Computed values

[r2SCAN] amorphous multicomponent oxide with In, Ga and Zn cations in a mole ratio of 1:4:1, O atom (bonded to 1 In, 1 Ga and 1 Zn; to 1 In, 2 Ga and 1 Zn without the defect; 3.40 Å from the defect) at an O vacancy holding two H (charge +2; as one H on metal and a hydroxyl; the missing O was bonded to 2 Ga and 1 Zn; nearest metals Ga at 1.9 Å, Ga at 2.2 Å, Zn at 2.6 Å, Ga at 3.0 Å and Ga at 3.6 Å) (remark: not checked against measurements; a learned potential made the glass; without the cell's charged background, about 0.2 eV higher per unit of positive charge; with the core hole its sign may differ): initial-state O 1s binding-energy shift (relative to its element's mean in the defect-free film) = -0.12 eV, initial-state O 1s binding-energy shift (relative to the same atom without the defect) = -0.04 eV
[r²SCAN with half a core hole] amorphous Ga-Zn-O with Ga:Zn = 1:1, O atom (neighbours Ga at 1.88 Å (which has 4 O), Ga at 1.92 Å (4 O), Ga at 1.98 Å (4 O); 1.92 Å from the defect) at an O vacancy (charge +2; the missing O was bonded to 2 Ga and 2 Zn; nearest metals Ga at 1.8 Å, Ga at 2.4 Å, Zn at 2.5 Å, Zn at 2.8 Å and Zn at 2.8 Å), 1 eV broadening, energy scale calibrated to ZnO's measured peak (remark: such values missed their lab check; a learned potential made the glass; includes a lasting rearrangement of the glass): onset of the O K-edge absorption (where the cross-section reaches 0.25 Mb) = 532.54 eV, centroid of the O K-edge absorption (over 528 to 548 eV) = 538.83 eV, peak energy of the O K-edge absorption (1st of 2 peaks) = 535.6 eV, peak energy of the O K-edge absorption (2nd of 2 peaks) = 541.3 eV
[PBEsol] clean Mo(110) surface, band of the Mo-N stretch of NH2 bonded to Mo and N (mixed with the skeletal bend at NH bonded to two Mo and N; antisymmetric Mo-N stretch of NH bonded to two Mo and N; one mode per cell) at the reacting site after the step N2H4 → NHNH2* + H* (N2H4 dissociates at a bond to H), 1.1 nm² cell (remark: not checked against measurements; the product may have lower forms): infrared intensity (per cell, field normal to the surface) = 0.3 km/mol
[optB88-vdW//rev-vdW-DF2] SiHI adsorbed on the Ru/Si-terminated (110) facet of RuSi with CsCl-type structure at an Si precoverage of 14.4 per nm², 0.97 nm² cell (remark: the same calculation in rev-vdW-DF2 missed its lab check on clean surfaces; the surface itself rearranges): formation energy (against SiH4(g), HI(g) and H2(g)) = -1.30 eV, change in adsorption energy from the clean surface (positive if weaker) = 0.46 eV
[r²SCAN with semicore states] glassy Ga2O3, O atom (bonded to 3 Ga at 1.82 to 1.91 Å), defect-free, quenched sample 6 (remark: such values missed their lab check; a learned potential made the glass): quadrupole coupling C_Q of ¹⁷O = 5.45 MHz
[optB88-vdW//rev-vdW-DF2] the reaction CHCHNH* → CHCHN* + H* on Co/Si-terminated CoSi2(110) (remark: the same calculation in rev-vdW-DF2 missed its lab check): activation barrier from the adsorbed reactant = 1.47 eV
[B3LYP-D4/C-PCM] transition state in the aqueous cleavage of the Ge-Ge bond of GeH2(GeH3)-GeH3 (a cluster model of germanium) by HF, 2 further explicit waters, etchant at 1 mol/L, direct path with no adduct; at this point: Ge-F forms, Ge-Ge breaks and 3 H transfers: Ge-Ge distance (bond to the leaving group) = 2.969 Å, magnitude of the imaginary frequency = 32 cm-1, Ge-F distance (forming bond) = 1.923 Å, angle between the forming bond and the bond to the leaving group = 171 degrees
[r²SCAN on r²SCAN+rVV10 geometries] TiN(111), with a full layer of O in the places of the next N, and H on one O in three, C atom (in C2H6Al; bonded to 3 H and Al; C-Al 1.99 Å) of the adsorbed product of the step O-H* + AlMe3 → O-AlMe2* + CH4, coverage 1.08 per nm² (remark: an idealized termination; the product may have lower forms; the hole is probably overscreened in this small cell): Bader charge of C (with the core hole, counting its charge) = -1.36 e, adsorbate's gain of Bader electrons with the core hole (which overstates the charge transfer) = 0.22
[TASK] Zn substituting for Al near the a-Al2O3/a-InGaZnO4 interface, 4.9 Å into the amorphous Al2O3 from interface 2, at a site bonded to 5 O (remark: one site in one model; the glass itself may hold the carrier; the same calculation in HSE06 missed its lab check): transition level above valence band of amorphous InGaZnO4 (0/-1) = 0.33 eV
[B3LYP-D4/C-PCM] the second transition state in the aqueous oxidation of the Si-Ge bond of SiH(OH)2-GeH3 (a cluster model of SiGe) by H2O2 with NH3, 3 further explicit waters, etchant at 1 mol/L, its parts already together, multistep oxidation; at this point: Ge-O forms, Si-Ge breaks, O-O breaks and 2 H transfers: Si-Ge distance (bond to the leaving group) = 2.516 Å, magnitude of the imaginary frequency = 465 cm-1
[HSE06] indium vacancy (V_In) in the vicinity of the Al2O3/In0.5Ga0.5As(110) interface, 7.0 Å into the In0.5Ga0.5As from interface 2, the lower (110) face of In0.5Ga0.5As against Al2O3, at a site bonded to 4 As (remark: one site in one model; the defect moves or rebonds away from this site): net spin moment (charge state +2) = 1 μB, shortest distance across the vacancy, As-As (charge state +2) = 2.49 Å, largest Hirshfeld spin of one atom, on Ga (charge state +2) = 0.39 μB
[HISS] beta-silicon nitride, missing nitrogen atom next to substitutional hafnium on the silicon site, on the N site with 3 Si neighbours at a mean 1.73 Å, net spin 1 μB at charge +2 and 0 μB at charge +1 (remark: one charge is never the lowest (negative U); one vibration describes it poorly; such values missed their lab check): Huang Rhys factor (charge +2, from the geometry of charge +1) = 52, effective phonon energy (charge +2, along the +2/+1 configuration coordinate) = 25 meV, Huang Rhys factor (charge +1, from the geometry of charge +2) = 45, effective phonon energy (charge +1, along the +2/+1 configuration coordinate) = 35 meV, emission width at 0 K (electron capture at charge +2) = 0.49 eV